Simulation summary

We ran DFT (r2SCAN) on a neutral Te interstitial in Cd3Se2Te (space group I-4m2) (30-atom cell) and found that its computed max. energy gap near E_F is 0.844 eV and its computed energy separation between the highest filled and lowest empty states is 0.844 eV.
When KCrSeTe (space group R3m) is calculated with r²SCANh, the computed max. energy gap near E_F is 1.200 eV, the computed energy separation between the highest filled and lowest empty states is 1.200 eV and the largest atomic spin magnetic moment is 3.317 μ_B.
We ran DFT (PBEsol) on Ca_{La} (4-fold site) in NbLa₃O₇ (space group Cmcm) (8.33% Ca substitution) (remark: doubtful: the moment doesn't fit the electron count, so bands are partly filled on this k-mesh) and found that its computed max. energy gap near E_F is 2.899 eV and its computed energy separation between the highest filled and lowest empty states is 0.000 eV. In the lab, undoped NbLa3O7 (phase not stated) shows a band gap of 3.9 eV (powder).
We ran vdW-DF2 on Sb_{Ni} in hexagonal perovskite barium nickelate (on 1 of 12 sublattice sites) and found that its computed max. energy gap near E_F is 1.168 eV and its computed energy separation between the highest filled and lowest empty states is 0.000 eV.